Q: What does HSE06 give for a (0001) slab of NaNbS₂ [P6₃/mmc, No. 194] (terminated by half a layer of Na over S, from the bulk band edges) (remark: The ionisation energy lies outside the usual range, so it may be wrong)?
A: The ionization potential is 1.72 eV.

Q: What does HSE06 give for a (100) slab of triclinic SmBO₃ (terminated by O over O and Sm, from the bulk band edges) (remark: 4f levels left out)?
A: The ionization potential is 7.06 eV.

Task: estimate the HSE06 result for a (110) slab of CaMgSi₂O₆ [C2/c, No. 15] (terminated by O over Ca, from the bulk band edges).
Answer: ionization potential 8.42 eV

Task: estimate the r2SCAN+U result for the (103) surface of Ruddlesden-Popper Sr3Fe2O6 [I4/mmm] (ending in O over Sr, from the bulk band edges).
Answer: ionization potential 5.18 eV

Task: estimate the r2SCAN result for the (10-10) surface of K3Na(SO4)2 [P-3m1] (ending in half a plane of KNa over 2 O, from the bulk band edges).
Answer: ionization potential 5.34 eV

Q: What does r2SCAN+rVV10 give for a (101) slab of AgCuCdSiTe₄ [I4̄, No. 82] (terminated by half a layer of Cd over Te, from the bulk band edges)?
A: The ionization potential is 5.01 eV.

Q: What does HSE06 give for a (100) slab of In₂SeS₂ [I4₁md, No. 109] (terminated by half a layer of S over In, from the bulk band edges)?
A: The ionization potential is 6.41 eV.

Q: What does r2SCAN give for the (10-10) surface of hexagonal PuH3 [P63/mmc] (ending in half a plane of H over PuH2, from the bulk band edges)?
A: The ionization potential is 3.97 eV.

Q: What does r2SCAN+rVV10 give for a (101) slab of Sr₅As₂OS [P4/mmm, No. 123] (terminated by half a layer of Sr₂O over Sr, from the bulk band edges)?
A: The ionization potential is 2.53 eV.

Task: estimate the r2SCAN+rVV10 result for a (110) slab of Au₃TaTe₄ [P4̄3m, No. 215] (terminated by half a layer of Au₂Te₂ over AuTaTe₂, from the bulk band edges).
Answer: ionization potential 4.52 eV

Task: estimate the r2SCAN+U result for the (210) surface of perovskite KNiF3 [Pm-3m] (ending in half a plane of KF over NiF2, from the bulk band edges).
Answer: ionization potential 6.60 eV

Q: What does HSE06 give for the (001) surface of beta-Cu2V2O7 [C2/c] (ending in Cu over O, from the bulk band edges)?
A: The ionization potential is 8.08 eV.